First-principles data

Task: estimate the HSE06 result for Zr$_{15}$Hf$_{4}$ScLiO$_{39}$ (P1).
Answer: calculated least direct gap 2.23 eV

Task: estimate the r2SCANh result for Ag2CdSnTe2Se2 (Fmm2).
Answer: calculated least direct gap 0.48 eV, density 5.80 g/cm³ and energy above competing phases 15 meV/atom